First-principles data

* antipolar orthorhombic Hf<sub>0.5</sub>Zr<sub>0.5</sub>O<sub>2</sub> (space group Pbca) in which lanthanum and yttrium substitute for 3.12% and 3.12% of the cations, respectively, and 1.56% of the oxygen sites are left empty to compensate, relaxed lattice parameters and positions (zero stress), one Hf<sub>15</sub>Zr<sub>15</sub>LaYO<sub>63</sub> SQS, no configurational averaging: HSE06 on r2SCAN+rVV10 geometries (remark: not checked against measurements) highest occupied level relative to that of the polar Pca2_1 phase, aligned at the anions -0.09 eV, conduction-band-minimum shift from the polar Pca21 phase's value, anion-aligned 0.25 eV
* a-InGaZnO (In:Ga:Zn = 2:1:2), O atom (bonded to 1 In, 1 Ga and 2 Zn; to 1 Ga and 2 Zn without the defect; 2.54 Å from the defect) at interstitial H (charge -1; as H on metal; nearest metals Zn at 1.6 Å, Zn at 1.7 Å, Ga at 2.8 Å, Zn at 3.3 Å and Ga at 3.3 Å): LAK on r2SCAN geometries (remark: such values missed their lab check; a learned potential made the glass; usually not the lowest form at this charge) ¹⁷O quadrupole coupling C_Q (eQV_zz/h) -3.04 MHz
* dissociation step *CCCHCHCHCC → *CHCHCC + *CHCC on the (110) facet of Mo: rev-vdW-DF2 (remark: not checked against measurements) energy of reaction with all species adsorbed separately -0.12 eV
* CH<sub>3</sub>C(C)C(CH<sub>2</sub>)CH<sub>2</sub> adsorbed on the (100) facet of RuAl with Al as the terminating layer: RPBE//rev-vdW-DF2 (remark: the same calculation in rev-vdW-DF2 missed its lab check) ΔE<sub>form</sub> (ref. CH<sub>4</sub>(g) and H<sub>2</sub>(g)) 8.04 eV
* tetragonal ZrO<sub>2</sub> (P42/nmc) whose O sites are 4.69% vacant, uncompensated, Zr<sub>32</sub>O<sub>61</sub> supercell, cell shape and volume relaxed to zero stress: DFT-LDA (remark: not checked against measurements) direction-averaged optical permittivity 6.72
* gaseous PO2Cl, name: chlorodioxophosphorus: ωB97X-D3(BJ) zero-point energy 0.275 eV
* supported Ir_4 cluster on a single layer of WSe<sub>2</sub>, most stable configuration found, no reaction with the surface: rev-vdW-DF2 (remark: the same calculation in r2SCAN+rVV10 missed its lab check) E<sub>b</sub> = [n E<sub>adatom</sub>/slab − E<sub>cluster</sub>/slab − (n − 1) E<sub>slab</sub>]/n 1.52 eV, energy required to detach a single atom from the cluster onto the bare surface as an isolated adatom 2.43 eV, energy per atom relative to the bulk metal 3.35 eV, cluster binding energy per atom with respect to atoms in vacuum (> 0 if bound) 4.36 eV
* a-Ta<sub>2</sub>O<sub>5</sub> slab with 4.7 surface OH per nm², reaction MoCl5 → MoCl4* + Cl* at a full inhibitor layer of acetylacetone (enol) (bound by Hacac + OH* → C5H7O2* + H2O; 3.1 per nm²), less one molecule per cell,, cell footprint 1.27 nm², gas pressure set to 10 Pa: transition-state theory on r2SCAN+rVV10 (remark: not checked against measurements; a product has no bond to the surface, and might desorb; from a constrained structure, not a true saddle; one patch of a glass that a learned potential made; other bonds change too; the product can fall back, so it assumes a further step that takes 1 s; the reference layer relaxed to a lower form; the slab has a lower form; with estimated vibrations) log10 of the site-normalised net rate (s⁻¹) at 250 °C, parallel reactions not considered 4.1, log10 of the site-normalised net rate (s⁻¹) at 400 °C, parallel reactions not considered 1.5, log10 of the site-normalised net rate (s⁻¹) at 550 °C, parallel reactions not considered -1.2
* free-standing monolayer h-BN with a four-atom hole (one N and its three neighbours) whose 6 rim atoms each carry one H, periodic boundary conditions, 74-atom sheet: HSE06+rVV10 on r2SCAN+rVV10 geometries highest occupied level relative to vacuum -6.55 eV, vacuum-referenced LUMO energy -1.15 eV
* the gas-phase protolysis TiI4 + HCOOH → Ti(HCOO)I3 + HI: ωB97X-D3(BJ) Ti–O internuclear separation for the new bond in the first-listed product 2.02 Å, Mayer's bond order for the new titanium-oxygen bond in the first-listed product 1.20, charge on Ti in the first product from Hirshfeld population analysis 0.30 e, new H–I bond length in the second product 1.61 Å, Mayer bond index for the H-I bond formed in the second product 0.99
* a-InGaZnO (In:Ga:Zn = 1:4:1), Ga atom (neighbours O at 1.93, 1.96, 1.98 and 2.04 Å; nearest metal Ga at 2.81 Å; 1.82 Å from the defect) with the most spin in its sphere at an O vacancy (charge +1; the missing O was bonded to 1 In, 2 Ga and 1 Zn; nearest metals Ga at 1.8 Å, In at 2.3 Å, Zn at 2.7 Å, Ga at 2.8 Å and Zn at 3.2 Å): LAK on r2SCAN geometries (remark: a learned potential made the glass; this form is never the stable one in HSE06) N<sub>s</sub>↑ − N<sub>s</sub>↓ in the atom's PAW sphere 0.094 electrons, p component of the local spin magnetization in the PAW sphere 0.088 electrons, local d spin magnetization in the PAW sphere 0.010 electrons
* indium gallium zinc oxide (InGaZnO<sub>4</sub>) [P2/m], complex formed by Mg substituting for Zn and Si substituting for Ga (MgZn–SiGa), row-type Ga/Zn arrangement, net charge: +1, defect symmetry: C1: RPBE at r2SCAN's lattice average distance between the defect Si atom and 4 neighboring O atoms 1.677 Å